Calculated properties

At the AFQMC on cohesion (against r2SCAN) level, dolomite-type BaTi(BO3)2 shows an AFQMC correction to the cohesive energy of -0.13 eV/atom. According to AFQMC on cohesion (against r2SCAN), BiCuOSe [P4/nmm, #129] has an AFQMC correction to the cohesive energy of -0.03 eV/atom.